Simulation summary

Compound & Symmetry & Case & Method & Remark & Result \\
\hline
initially bare Pd(111), after adsorbing 5.1 H per nm² & - & 0.79 nm² cell & r²SCAN+rVV10 & its electronic state is in doubt; r2SCAN+rVV10's magnetism here may be an artefact; this method missed its lab check on level shifts & work function 5.40 eV; work-function difference, modified minus unmodified surface 0.14 eV \\
a-GaZnO (Ga:Zn = 2:1) & - & O atom (neighbours Ga at 1.85 Å (which has 4 O), Ga at 1.86 Å (4 O), Ga at 1.93 Å (3 O); 3.13 Å from the defect) at an O vacancy (charge 0; the missing O was bonded to 3 Ga; nearest metals Ga at 1.4 Å, Ga at 1.6 Å, Ga at 2.3 Å, Ga at 3.4 Å and Zn at 3.4 Å) & r²SCAN ΔSCF & not checked against measurements; a learned potential made the glass & O 1s chemical shift in binding energy, referenced to the average of all O sites in the defect-free film 0.27 eV \\
gas-phase ion-pair formation e⁻ + Mo(EtCp)(CO)2(NO) → Mo(CO)2(NO)⁺ + EtCp⁻ + e⁻ & - & - & ωB97M-V//ωB97X-D3(BJ) & not checked against measurements & reaction threshold energy from thermochemistry at 0 K 10.02 eV \\
Si dangling bond bonded to two C atoms and one N atom near the interface between nitrided SiO2 and 4H-SiC(11-20) & - & 0.6 Å into the 4H-SiC from interface 1, total charge 0, reaction: Si-H + H′2 → Si-H′ + HH′ & RPBE & one path at one site in one model; an end point may not be fully relaxed; the same calculation in HSE06 missed its lab check & forward activation energy 1.95 eV; back-reaction barrier, E$_b$,rev 1.65 eV; reaction energy ΔE$_r$ (E$_{FS}$ − E$_{IS}$) 0.30 eV \\
amorphous SiO$_2$ terminated with free OH groups at 1.4 per nm² & - & etch step (*O)3Si(OH) + HF(g) → (*O)3SiF + H2O(g) (HF replacing OH), scission of the 1.62 Å bond at the Si with starting Si-O bonds of 1.62, 1.64, 1.64 and 1.66 Å, in-plane cell area 1.45 nm² & rev-vdW-DF2//r²SCAN+rVV10 & not checked against measurements; one patch of a glass that a learned potential made; one site of one small amorphous model; the surface is metastable, as it has a lower form & initial-state adsorption energy E$_{ad}$ (negative for binding) -0.38 eV \\
gas-phase reaction SiCl3(OSiH3) → SiCl2(OSiH3) + Cl & - & - & a collision-limit estimate on CCSD(T)//PBE0-D3(BJ) & not checked against measurements & log₁₀ of the upper-bound high-pressure-limit rate coefficient in s⁻¹ at 200 °C -33.8; log₁₀ of the upper-bound high-pressure-limit rate coefficient in s⁻¹ at 300 °C -24.8; log₁₀ of the upper-bound high-pressure-limit rate coefficient in s⁻¹ at 400 °C -18.6 \\
bixbyite In$_2$O$_3$ & Ia-3, cubic & Fe substitutional on In, charge +2, spin 3/2, on the In site with 6 O at a mean 2.18 Å, about S6 symmetry, nucleus: In with 6 O at 2.10 to 2.33 Å, 3.33 Å from the atom with the most spin, mean of 6 alike & DD-PBE0 on HSE06 geometries & - & net spin within the atom's Voronoi cell 0.006 electrons \\
bare tungsten(110) & - & dicarbonyl(methylcyclopentadienyl)(nitrosyl)molybdenum adsorbed on a full inhibitor layer of aniline (bound by aniline → C6H6N* + ½ H2; 2.0 per nm²), 1.48 nm² of surface per supercell & r²SCAN+rVV10 & not checked against measurements & E$_{ads}$ of the molecule (negative = bound) -4.17 eV \\
Si(111), with one H on each top Si atom, then modified (added H: 6.9 per nm²) & - & recoil ejection of SiH3 from the surface, kick along the outward normal to the group SiH3 as a whole, which has 1 Si-Si bond to the surface and whose Si lies 0.68 Å below the highest atom, 1.15 nm² cell at 0 K & RPBE on r²SCAN geometries & the same calculation in r2SCAN missed its lab check on differences between elements' cohesive energies & energy to remove a neutral SiH$_3$ fragment to infinity without any relaxation 2.52 eV \\
ZrAl3-type InPd$_3$ & I4/mmm, tetragonal & r2SCAN lattice parameters and atomic positions & HSE06 + Boltzmann transport with a constant mean free path & the same calculation in r2SCAN missed its lab check & 295 K Hall concentration (unsigned, from the mean Hall coefficient) 0.604 ×10²² cm⁻³; Hall-effect mobility at 295 K per nm of carrier mean free path 3.45 cm²/Vs \\
gaseous AlH2(NMe3)⁺ & - & cation of: dihydrido(trimethylamine)aluminium & ωB97M-V//ωB97X-D3(BJ) & - & ground-state spin multiplicity (2S + 1) 1 \\
wurtzite AlN alloyed with Er at 8.33% of the cation sites & - & zero stress, single Al$_{44}$Er$_4$N$_{48}$ SQS, lowest-energy unconstrained switching path found, 48 f.u. reversed & r²SCAN+rVV10 & not checked against measurements & transition-state energy for polarization switching, relative to the initial polar state 75.0 meV per formula unit \\